Calculated properties

At the hybrid DFT (HSE06) level, a 2D slab of tin(II) monofluorophosphate (SnPO₃F) (P2₁/c) (1-layer) shows a calculated minimum vertical band gap of 5.004 eV. At the TASK level, a (110) slab of RaPo (Fm-3m) (film 12.9 angstroms in thickness) shows a calculated minimum vertical band gap of 2.760 eV. According to hybrid DFT (HSE06), the (001) surface of GeTe2 (C2/c) (20.1 Å film) has a calculated minimum vertical band gap of 1.049 eV. At the HISS level, a 2D slab of Nb₂Sn₃S₆Se₄ (Cm) (2-layer) shows a calculated minimum vertical band gap of 0.752 eV.